Co2Rh(100) (No. 129), t_film = 6.5 Å by optPBE-vdW (remark: doubtful: it includes the strain energy of another functional's geometry) -> surface formation energy 2.40 J m-2